An O atom (bonded to 2 In, 1 Ga and 1 Zn; 3.47 Å from the defect) at an O vacancy holding two H (charge +2; as one H on metal and a hydroxyl; the missing O was bonded to 1 In and 3 Zn; nearest metals Zn at 1.7 Å, Zn at 2.2 Å, Zn at 2.2 Å, In at 2.5 Å and Zn at 3.0 Å) in amorphous In-Ga-Zn oxide (In:Ga:Zn = 2:1:3) was studied in HSE06 on r²SCAN geometries (remark: such values missed their lab check; a learned potential made the glass), where its ¹⁷O C_Q equals -2.83 MHz.